DFT results

We ran r2SCAN on a neutral Ga vacancy (site 2 of 3) in Zr4PtGa3 in Pmm2 (32-atom cell, from the pure elements) and found that its formation energy E$_{f}$ is 3.03 eV.